First-principles data

Compound, Space group, Method, Formation energy [eV/atom]
LaIO4, C2221, r²SCAN+rVV10, -1.9
KNa2Cu3Bi2, R-3m, r2SCAN meta-GGA, -0.2
LiBi(CO3)2, P21/m, r2SCAN meta-GGA, -1.6
Bi3TeI, R3m, rev-vdW-DF2, -0.2